According to r2SCAN, Ge2Ni(110) surface (Cmce) (outermost layer Ge, subsurface Ni) has an electron work function of 4.69 eV.

At the r2SCAN on a learned potential's paths level, diffusion of interstitial Cu in Cu2In2SSe3 (C2) (ion charge: 1, path: the easiest that leads in all three directions) shows a 3D migration barrier of 0.18 eV.

According to r2SCAN, BCo2(100) surface (Pnma) (outermost layer Co, subsurface 2 B and, on the other side, outermost layer Co, subsurface Co) has a mean E_surf of 2.60 J/m2 and an azimuthally averaged mean surface stress (tensile > 0) of 4.0 N/m.

According to PBE0, a La dopant on a Zr site (La_Zr) in HfO4Zr (Pc) (ordered alloy) (remark: the host may rearrange around La_Zr(+1); the host may rearrange around La_Zr(+2)) has a (2+/1+) charge transition level above the VBM of 0.84 eV.

At the r2SCAN level, As4MgRh6(11-20) surface (P-6m2) (outermost layer RhAs, subsurface Rh) shows a Δz of surface Rh (positive away from the slab center) of -0.27 Å and a Δz of surface As (positive away from the slab center) of -0.02 Å.

At the r2SCAN+rVV10 level, F2Ge(110) surface (Pnma) (outermost layer Ge, subsurface F) shows an occupied surface-state energy relative to the VBM of 0.10 eV and an average surface stress (f_xx + f_yy)/2 (positive in tension) of -0.1 N/m.

At the r2SCAN level, full-Heusler HfNi2Sn(110) surface (outermost layer HfNi2Sn, subsurface HfNi2Sn) shows a Δz of surface Ni (positive away from the slab center) of -0.17 Å, a Δz of surface Hf (positive away from the slab center) of 0.02 Å and a Δz of surface Sn (positive away from the slab center) of 0.14 Å.

At the HSE06 level, a S dopant on an O site (S_O) in Rh2O3(II)-type Ga2O3 (8d site (0.15, 0.39, 0.4)) (remark: further charges may be stable) shows a (4+/2+) charge transition level above the VBM of 1.62 eV, a (4+/2+) charge transition level below the CBM of 2.68 eV, a (2+/0) charge transition level above the VBM of 1.87 eV and a (2+/0) charge transition level below the CBM of 2.42 eV.

According to r2SCAN with HSE06 band edges, the Hf self-interstitial (Hf_i) in Hf3O8Zr (P-1) (in the growth limit that most favours this defect) has a defect formation energy at mid-gap of 0.85 eV.

At the r2SCAN+rVV10 with HSE06 band edges level, a Sr vacancy defect (Vac_Sr) in P3ScSr3 (P21/c) (site multiplicity 4, Wyckoff letter e, coordinates 0.31 0.74 0.79) (remark: further charges may be stable) shows a spectral width of the emission at T = 300 K (e⁻ capture, initial q = -1) of 0.35 eV.

According to r2SCAN+U, FeO4P-II has a shortest P–O bond length of 1.52 Å and a shortest Fe–O bond length of 1.92 Å.

According to r2SCAN+rVV10, CaSnSr2Te4(111) surface (P2/m) (outermost layer CaSnSr2Te4, subsurface CaSnSr2Te4) has a surface energy of 0.40 J/m2.

According to r2SCAN with HSE06 band edges, a Co dopant on a Mg site (Co_Mg) in Mg3Nb2O8 (Cmce) (site multiplicity 8, Wyckoff letter e, coordinates 0.25 0.13 0.25) has a ZPL energy for hole capture by the -1 charge state of 4.71 eV, a relaxation energy for hole capture in charge state -1 of 0.50 eV, an average phonon energy for hole capture in charge state -1 of 84 meV, a lower limit of the Huang-Rhys parameter for hole capture at q = -1 of 5.9, a classical hole capture barrier from the configuration coordinate diagram (initial charge -1) of 8.92 eV and a vertical emission energy for radiative hole capture by the -1 state of 4.21 eV.

At the DD-RSH-CAM level, a C dopant on an O site (C_O) in alpha-O4SZn (8d site (0.12, 0.07, 0.33)) (remark: By its imaginary polar vibration the perfect crystal would distort at 0 K, and these numbers are for the undistorted form) shows a (2+/1+) charge transition level above the VBM of 4.63 eV, a (2+/1+) charge transition level below the CBM of 4.27 eV, a (1+/0) charge transition level above the VBM of 4.84 eV, a (1+/0) charge transition level below the CBM of 4.06 eV, a (0/2-) charge transition level above the VBM of 5.49 eV and a (0/2-) charge transition level below the CBM of 3.40 eV.

According to r2SCAN, a Sc dopant on a Hf site paired with an In dopant on a Hf site (Sc_Hf–In_Hf) in monoclinic HfO2 (P21/c) has an association energy (> 0 is attractive) for (In_Hf-Sc_Hf)′ formed from In_Hf^{×} + Sc_Hf′ of 0.02 eV and an association energy (> 0 is attractive) for (In_Hf-Sc_Hf)′′ formed from In_Hf′ + Sc_Hf′ of -0.17 eV.

At the r2SCAN with HSE06 band edges level, Be on B's site in Mg2(BO3)F (Pnma) shows a (0/1-) charge transition level above the VBM of 1.86 eV and a (0/1-) charge transition level below the CBM of 4.68 eV.